Computed values

[r2SCAN] ordered Sc0.5Al0.5N [R-3m]: ΔHf = -1.72 eV atom⁻¹